Computed values

Crystal	Space group	Theory	Result
orthorhombic Cd3ZnTe2Se2	Cmm2	LDA	density 5.924 g/cm³; mean distance to the nearest neighbour 2.558 Å; lattice constant a 8.628 Å; lattice constant b 8.691 Å; lattice constant c 6.099 Å; mean distance from Te to its 4 nearest neighbours 2.714 Å
trigonal nickel platinum oxide Ni3PtO8	P-3m1	rev-vdW-DF2	density 6.654 g/cm³; mean distance to the nearest neighbour 1.903 Å; lattice constant a 5.807 Å; lattice constant c 4.265 Å; mean distance from Ni to its 6 nearest neighbours 1.898 Å; mean distance from Pt to its 6 nearest neighbours 2.005 Å